First-principles data

Formula & Space group & Functional & G-modulus [GPa] & Young's modulus E [GPa] & Poisson ratio & Density [g/cm³] & B [GPa] & Universal anisotropy factor A$_U$ \\
\hline
monoclinic Sn$_2$GeS$_4$ & P2$_1$/c & r2SCAN+rVV10 & 13.2 & 32.8 & 0.25 & 4.17 & 21.3 & 0.29 \\